DFT results

[RPBE] a single Ti adatom on Cu(111) (remark: the same calculation in r2SCAN+rVV10 missed its lab check on metal adatoms): adsorption energy from the free atom (negative if bound) = -2.949 eV
[rev-vdW-DF2] atomic Ir on single-layer graphene (isolated adatom) (remark: the same calculation in r2SCAN+rVV10 missed its lab check on metal adatoms): adsorption energy from the free atom (negative if bound) = -1.520 eV
[rev-vdW-DF2] single Mo adatom on monolayer MoTe2 (remark: the same calculation in r2SCAN+rVV10 missed its lab check on metal adatoms; the adatom is metastable, as it's lower once it enters or rearranges the surface; functionals disagree on its spin): adsorption energy from the free atom (negative if bound) = -1.220 eV
[r2SCAN+rVV10] one Mo adatom on the Ru(0001) surface biaxially compressed by 3% (remark: this method missed its lab check on metal adatoms): adsorption energy from the free atom (negative if bound) = -4.809 eV
[r2SCAN+rVV10] single Cu adatom on one pseudomorphic layer of Pt grown on Ir(111) (remark: this method missed its lab check on metal adatoms; the added element's arrangement is assumed): adsorption energy from the free atom (negative if bound) = -3.448 eV
[r2SCAN+rVV10] single Cu adatom on one pseudomorphic layer of Ir grown on Rh(111) (remark: this method missed its lab check on metal adatoms; the program warned about an electronic state; the slab's magnetism may be an artefact; the added element's arrangement is assumed): adsorption energy from the free atom (negative if bound) = -3.646 eV
[RPBE] a single P adatom on bare TiN(100) (remark: not checked against measurements): adsorption energy from the free atom (negative if bound) = -3.058 eV
[RPBE] a single Ru adatom on one layer of pseudomorphic W on Ta(110) (remark: the same calculation in r2SCAN+rVV10 missed its lab check on metal adatoms; the added element's arrangement is assumed): adsorption energy from the free atom (negative if bound) = -5.979 eV